First-principles data

Cd2GeSiP4 (space group I-4)
functional: r²SCAN
formation enthalpy: -0.2 eV per atom

TaAlN2 (space group P3m1)
functional: TASK
DOS within ~0.2 eV of EF: 0.444 states/eV per atom
Fermi velocity averaged over the Fermi surface: 2.895 10⁵ m/s